Computed values

* dissociation of adsorbed SiH3CH3 into SiH2CH3* and H* on Si-terminated MoSi2(112) (tetragonal phase) bearing 4.0 N(CH3)2 per nm², 1.24 nm² cell: optB88-vdW//rev-vdW-DF2 (remark: the same calculation in rev-vdW-DF2 missed its lab check on clean surfaces' barriers; the barrier may be too high, as the path starts above the reactants' lowest state; the saddle has no imaginary mode on a rigid slab; the barrier may be too low, as DFT didn't follow the whole path) E_TS − E_IS, with the adsorbed reactant as initial state 1.12 eV, E_a of the reverse step, with the products adsorbed apart as the reference 1.47 eV, transition-state energy relative to the gas-phase reactant 0.72 eV
* In2O3 in the amorphous state, In atom (bonded to 6 O at 2.12 to 2.53 Å), defect-free, quenched sample 5: LAK on r²SCAN geometries (remark: such values missed their lab check, which had only other elements; a learned potential made the glass) indium-115 quadrupolar coupling C_Q -153 MHz
* cubic TaN (tantalum(III) nitride) [Fm-3m, cubic]: RPBE on rescaled r²SCAN geometries (remark: not checked against measurements) ballistic conductance per cross-sectional area of the bulk crystal for [100] transport at 300 K 1.45 ×10¹⁵ S/m²
* orthorhombic ZrSi2 (zirconium disilicide) [Cmcm, orthorhombic], Ru_Si center, the lowest of the inequivalent sites: optB86b-vdW on r²SCAN geometries (remark: not checked against measurements) defect formation energy of dissolved Ru, chemical potentials fixed by bulk Ru and bulk Si 0.77 eV
* Al2O3/In0.5Ga0.5As(001) stack (As-terminated substrate), Al atom (bonded to 4 O at 1.72 to 1.84 Å; bonded to the added O; 1.0 Å into the amorphous Al2O3 from the interface) at an As dangling bond (backed by one Al, one Ga and one In) with O in place of the As (charge 0; 0.7 Å into the In0.5Ga0.5As from the interface) in a stack: r²SCAN ΔSCF on HSE06 geometries (remark: atoms' shifts narrowly missed their lab check; one small model of the interface; the alloy is an ordered stand-in; the frozen core made Al's shifts 12% off in test molecules) XPS binding-energy shift of Al 2p from the same atom's defect-free value -0.21 eV
* clean 2×1-reconstructed Ge(001) surface, band of the Ge-B stretch of BH2 bonded to two Ge (the lower in wavenumber of 2 such; one mode per cell) at the reacting site after the step BH3(g) → BH2* + H* (at the two atoms of one dimer (bare Ge and bare Ge)), 2.6 nm² cell: PBEsol (remark: not checked against measurements; other bonds also changed, which the equation doesn't show; the product may have lower forms; rough, from few k-points) in-plane IR intensity per cell (x + y) 2.5 km/mol
* amorphous In-Zn oxide (In:Zn = 5:1), Zn atom (bonded to 5 O at 1.99 to 2.39 Å), defect-free, quenched sample 4: LAK on r²SCAN geometries (remark: such values missed their lab check; a learned potential made the glass; the sign means little, as η is near 1) QCC C_Q for Zn-67 17.1 MHz
* Sc(OAc)2⁺ + OAc + 2e⁻ channel in electron ionization of gas-phase Sc(OAc)3: r²SCAN-D4//ωB97X-D3(BJ) (remark: not checked against measurements) E_th (thermochemical, 0 K) 10.96 eV
* ordered Hf0.5Zr0.5O2 [Pc, monoclinic], V_O-Sr_Hf complex, polar orthorhombic phase, Hf and Zr in alternate (001) planes, charge -1, spin 1/2, on the O site with 2 Hf and 1 Zr at a mean 2.11 Å, about C1 symmetry, nucleus: O with 2 Hf at 2.12 to 2.24 Å and 2 Zr at 2.15 to 2.21 Å, 2.21 Å from the atom with the most spin: HSE06 p-projected spin magnetization within the atom's PAW sphere 0.006 electrons
* α-cristobalite SiO2(101) with a single-silanol density of 4.9 nm⁻², band of the Si-O stretch of OH bonded to Si (mixed with the bend of OH bonded to Si; motion of the slab's own bonds; the lower in wavenumber of 2 such; one mode per cell) at the reacting site before the step O-MoCl4* + SiH4 → O-MoHCl3* + SiH3Cl (earlier: MoCl5 binds at O-H and loses Cl as HCl), 1.6 nm² cell: r²SCAN+rVV10 average length of the stretching bonds 1.624 Å, Cartesian spring constant between the bonded atoms along the internuclear axis 27.0 eV/Å², band composition (share of the assigned motion) 44 %
* bare Mo(110) surface, band of the symmetric C-H stretch of CH3 bonded to three Mo (one mode per cell) at the reacting site after the step GaMe3 → GaMe2* + Me*, 1.1 nm² cell: rev-vdW-DF2 (remark: the product may have lower forms) average length of the stretching bonds 1.132 Å
* the reaction CHCHCCHO* → CHCHCCO* + H* on Rh(100): optB88-vdW//rev-vdW-DF2 (remark: the same calculation in rev-vdW-DF2 missed its lab check) E_TS − E_IS, with the adsorbed reactant as initial state 0.80 eV
* SiO2 on Si(110), O atom (bonded to 1 B at 1.35 Å and 1 Si at 1.60 Å with an angle of 151°; bonded to the added B; 4.2 Å into the amorphous SiO2 from the interface) at a Si dangling bond (backed by three O) with B in place of the Si (charge 0; 4.1 Å into the amorphous SiO2 from the interface) in a stack: HSE06 ΔSCF (remark: atoms' shifts narrowly missed their lab check; one small model of the interface) E_B − ⟨E_B⟩ for O 1s (average taken inside the amorphous SiO2 without the defect) 0.01 eV
* P on the Si site at the Σ9 (221)[1-10] symmetric tilt GB in CaF₂-type CoSi2, 0.79 solute atoms per nm²: r2SCAN smallest distance between an phosphorus atom and any cobalt atom 2.16 Å, smallest distance between an phosphorus atom and any silicon atom 2.28 Å, phosphorus solute charge by Bader partitioning -0.67 e, GB expansion along the plane normal, referenced to the clean GB -0.01 Å
* a single N adatom on bare NiSi(010), in the setting Pnma, whose b is the shortest axis: r²SCAN+rVV10 (remark: not checked against measurements; the thin slab distorts; the surface is metastable, as it has a lower form) E_ad, free-atom reference (negative for exothermic adsorption) -5.975 eV
* cubic ordered Ga0.25Al0.75P [P-43m, cubic], Pt_i center, an ordered alloy: DD-RSH-CAM shortest Pt–P separation, defect charge +2 2.16 Å, shortest Pt–P separation, defect charge +1 2.24 Å, shortest Pt–P separation, defect charge 0 2.48 Å
* amorphous InGaZnO4 with a low mass density of 5.53 g cm⁻³, In atom (with a share of the trapped electrons; neighbours O at 2.17, 2.22 and 2.22 Å; nearest metal Zn at 3.07 Å; 1.48 Å from the defect) at an O vacancy with one H 2.6 Å away (charge -1; as H on metal; the missing O was bonded to 2 In and 1 Zn; the metals nearest to the vacant site are In at 1.5 Å, In at 1.9 Å, Zn at 3.3 Å, Zn at 3.4 Å and Zn at 3.5 Å): r2SCAN (remark: such values missed their lab check, which had only other elements; a learned potential made the glass; the structure isn't a minimum in HSE06; metals trap two of the electrons, and in HSE06 such forms are almost never as stable as charge +1) indium-115 quadrupolar coupling C_Q -327 MHz, asymmetry parameter of the nuclear quadrupole interaction 0.21
* P42/nmc tetragonal HfO2:(Sc,H), Sc on 6.25% of cation sites, H on 3.12% of anion sites, stress-free, one quasi-random Hf30Sc2O62H2 cell: LDA (remark: not checked against measurements) shortest axis of the pseudocubic unit cell 4.999 Å, pseudocubic lattice parameter b_pc, with a_pc ≤ b_pc ≤ c_pc 4.999 Å, longest pseudocubic axis 5.090 Å
* clean GaSb(110), reaction Si2H6(g) → SiH3* + SiH3* (dissociative adsorption; SiH3 goes to the Sb atom and SiH3 to the Ga atom) at two bonded surface atoms (bare Ga and bare Sb), 1.58 nm² cell: RPBE//r²SCAN+rVV10 (remark: r2SCAN+rVV10 missed its lab check on barriers) activation barrier relative to the adsorbed state 1.39 eV, ΔE_TS with reactants at infinite separation as reference 1.64 eV, reverse activation energy 1.64 eV, ΔE‡_overall, largest rise from any state to a subsequent one 1.64 eV
* clean MgO(100), ordered monolayer of the phosphonic acid C6H7O3P (R-PO(OH)2 → RPO3H* + H*, R = phenyl, H* on a surface anion): optB88-vdW on rev-vdW-DF2 geometries (remark: this kind of calculation missed its lab check; at one density or more, protons moved, so the layer isn't quite the equation's product; at one density or more, the molecules pull a cation off the surface, and may etch it) packing density with the lowest energy per molecule among 3.25, 3.79 and 4.55 4.55 molecules/nm²
* a single Mn adatom at an A step (with a square microfacet) of Ru(0001): transition-state theory on PBEsol (remark: the same calculation in r2SCAN+rVV10 missed its lab check on barriers) k_hop,down per path (T = 25 °C) 6800 s⁻¹, k_hop,down per path (T = 100 °C) 360000 s⁻¹, k_hop,down per path (T = 250 °C) 3.4e+07 s⁻¹, k_hop,down per path (T = 400 °C) 4.2e+08 s⁻¹
* stepped Ir(211) with one Ir atom at a depth of 2.2 Å replaced by Pd: rev-vdW-DF2 (remark: this method missed its lab check on pure metals) substitution energy E_sub (Pd on the Ir site, elemental solid reference states) 0.26 eV, impurity segregation energy, E(this site) − E(same site type 4.6 Å deep) -0.17 eV
* adsorbed Zn cluster of size n = 4 on Ti(0001), lowest form found, unreacted with the surface: RPBE (remark: the same calculation in r2SCAN+rVV10 missed its lab check; a larger cell may hold a lower, longer shape; the slab's magnetism may be an artefact) average adatom–adatom binding energy per atom of the cluster, isolated-adatom reference (positive = attractive) 0.04 eV, dissociation energy for loss of one atom as an isolated adatom 0.02 eV, formation energy per atom with respect to bulk metal -0.49 eV, cluster binding energy per atom with respect to atoms in vacuum (> 0 if bound) 1.23 eV, fragmentation energy into adsorbed clusters of 2 and 2 atoms 0.07 eV
* α-aluminum(III) oxide, As_Al center, net spin 1 μB at charge +1 and 0 μB at charge 0: DD-r²SCAN (remark: one charge is never the lowest (negative U)) transition level ε(+/0) measured from the VBM 4.57 eV, transition level ε(+/0) measured down from the CBM 5.58 eV
* zinc-blende ZnS, Nb_Zn center: r²SCAN with HSE06 band edges zero-phonon line energy E_ZPL for capture of an electron by the defect with charge +2 2.55 eV, d_FC (electron capture, initial charge state +2) 0.33 eV, average phonon energy ⟨ħω⟩ for electron trapping at a defect of charge +2 32 meV, lower bound on the electron–phonon coupling strength (Huang–Rhys S) for electron capture at defect charge +2 10.3, classical energy barrier to non-radiative electron capture by the defect in charge state +2 3.74 eV, luminescence band width at 300 K for capture of an electron by the defect with charge +2 0.33 eV
* orthorhombic strontium bismuth tantalum oxide [Cmc21, orthorhombic], Cr_Bi center: HSE06 shortest Cr–O separation, defect charge +3 1.54 Å, displacement of Cr from the lattice site in charge state +3 0.94 Å, shortest Cr–O separation, defect charge 0 1.85 Å, displacement of Cr from the lattice site in charge state 0 0.48 Å, shortest Cr–O separation, defect charge -1 1.99 Å, displacement of Cr from the lattice site in charge state -1 0.94 Å
* dimerized Si(100) slab (2×1 reconstruction, one terminal H per dimer atom), band of the scissor of CH2 bonded to C and N (mixed with the antisymmetric deformation of CH3 bonded to C; 3 modes per cell) at the reacting site after the step Si-H* + Hf(NEt2)4 → Si-Hf(NEt2)3* + HNEt2, 1.2 nm² cell: PBEsol (remark: the product may have lower forms) intensity-weighted average harmonic wavenumber 1430 cm⁻¹
* vacuum-separated Hf0.5Zr0.5O2 (111) slab containing 6 cation layers and constructed from the monoclinic structure (space group P21/c), Hf and Zr in alternate planes, bare, doped with 2 La for Hf and 1 O vacancy per 49 Å² cell, dopants in the outermost cation layer: one-shot HSE06 on r²SCAN+rVV10 orbitals and geometries (remark: not checked against measurements; the k-mesh can miss a band edge) ionization potential (IP) at the face nearest the dopants 7.21 eV, IP (far surface) 7.82 eV, electron affinity of the surface near the dopants 1.80 eV, electron affinity (EA) at the face farther from the dopants 2.41 eV, theoretical E_gap (counting any surface states) 5.4 eV
* amorphous oxide of In and Zn in the atomic ratio 2:1, O atom (bonded to 2 In and 2 Zn at 1.97 to 2.17 Å), defect-free, quenched sample 5: LAK on r²SCAN geometries (remark: such values missed their lab check; a learned potential made the glass) nuclear quadrupole coupling constant C_Q of ¹⁷O -0.93 MHz
* 180° polarization domain wall on the (100) plane of orthorhombic HfO2 (space group No. 29, Pca2_1), with the tetragonal pattern kept and the polar layers shifted by half a cell, strained across the polar axis by 0% along a and -3% along b: r²SCAN+rVV10 (remark: not checked against measurements; the functionals may have ended in unlike forms of the wall) DW energy 577.4 mJ/m²
* amorphous In-Ga-Zn oxide (In:Ga:Zn = 1:4:1), O atom (bonded to 3 Ga; 2.38 Å from the defect) at an O vacancy (charge 0; the missing O was bonded to 3 Ga and 1 Zn; nearest metals Ga at 1.4 Å, Ga at 1.8 Å, Ga at 2.4 Å, Zn at 2.5 Å and Ga at 3.7 Å): r2SCAN (remark: such values missed their lab check; a learned potential made the glass) nuclear quadrupole coupling constant C_Q of ¹⁷O -6.01 MHz, asymmetry parameter of the nuclear quadrupole interaction 0.79
* Si₂Ge-back-bonded Ge dangling bond near the interface of SiO2 with strain-free Si0.5Ge0.5(001), 1.4 Å into the Si0.5Ge0.5 from interface 1, total charge +1, reaction: Ge-H + H in a bond of the channel → bare Ge + H2: HISS (remark: one path at one site in one model; the same calculation in HSE06 missed its lab check) barrier for the forward reaction 0.92 eV, reverse activation energy 0.93 eV, energy of reaction (final minus initial state) -0.01 eV